Calculated properties

Task: estimate the PBEsol result for Pt₆Ni₅Al (C2/m).
Answer: bulk modulus K 243 GPa

Q: What does SevenNet-0 (machine-learned potential) give for BaNiSnGe₂ (I4mm)?
A: The bulk modulus K is 60 GPa.

Task: estimate the MACE-MPA-0 (machine-learned potential) result for Ca₃Mg₄La (P4/mmm).
Answer: bulk modulus K 27 GPa

Task: estimate the MACE-MPA-0 (machine-learned potential) result for copper(II) niobate (P1̄) (remark: not the ground state).
Answer: bulk modulus K 94 GPa

Task: estimate the r2SCAN result for KNaRu₂O₆ (C2/c) (remark: not the ground state).
Answer: bulk modulus K 22 GPa

Task: estimate the rev-vdW-DF2 result for Si₃GeS₈ (I4̄2m).
Answer: bulk modulus K 35 GPa

Q: What does PBEsol give for Zr₂IrPtSi₂ (Pmn2₁)?
A: The bulk modulus K is 210 GPa.

Task: estimate the PET-OMat-S (machine-learned potential) result for CoAgAl2 (Fm-3m).
Answer: bulk modulus K 129 GPa

Task: estimate the r2SCAN result for Hf6ZrTiN2 (Fm-3m).
Answer: bulk modulus K 151 GPa

Task: estimate the r2SCAN+D3(BJ) result for ScHI₂ (R3m).
Answer: bulk modulus K 29 GPa

Task: estimate the PBEsol result for Ti5Ru6As (Immm).
Answer: bulk modulus K 239 GPa

Task: estimate the PET-MAD-S 1.6 (machine-learned potential) result for Li₂SrAg₂P₂ (R3̄m).
Answer: bulk modulus K 56 GPa

Q: What does MACE-MPA-0 (machine-learned potential) give for HgZn₂Te₃ (Cc)?
A: The bulk modulus K is 41 GPa.

Q: What does PBEsol give for MgHgZn₂SeS₃ (Cm)?
A: The bulk modulus K is 63 GPa.

Task: estimate the PBEsol result for ZnHg₂Se₃ (Cm).
Answer: bulk modulus K 55 GPa

Q: What does EAM (force field) give for elemental tantalum (Im3̄m)?
A: The bulk modulus K is 192 GPa.
Experimentally, Ta (Im-3m) has a bulk modulus of 194.2 GPa (298 K, isothermal, ultrasonic).

Task: estimate the MACE-MPA-0 (machine-learned potential) result for CsNaMgO2 (C2/c).
Answer: bulk modulus K 44 GPa

Task: estimate the PBEsol result for Ti₄GaC₂S (P6̄m2).
Answer: bulk modulus K 167 GPa

Task: estimate the PET-MAD-S 1.6 (machine-learned potential) result for Na2CdSiSe4 (I-42m).
Answer: bulk modulus K 30 GPa

Task: estimate the PBEsol result for BaMnNiP₂ (I4̄m2).
Answer: bulk modulus K 96 GPa

Task: estimate the SevenNet-l3i5 (machine-learned potential) result for MgTiIrPt (I-4m2).
Answer: bulk modulus K 189 GPa

Task: estimate the SevenNet-0+D3(BJ) (machine-learned potential) result for In₆PSb₅ (C2).
Answer: bulk modulus K 43 GPa

Task: estimate the PBEsol result for MgScIr₂Ga₂ (P3̄m1).
Answer: bulk modulus K 130 GPa

Q: What does rigid-ion Morse (force field) give for Ge2SnSiO8 (Imm2)?
A: The bulk modulus K is 263 GPa.